Computed values

BLYP predicts that Ti4Ta3VMn2 (space group Amm2) (remark: doubtful: it includes the strain energy of another functional's geometry) has a ΔH_mix relative to Ti2V2Mn (I4/mmm) and Ti2Ta2Mn (I4/mmm) of 36.23 meV per atom.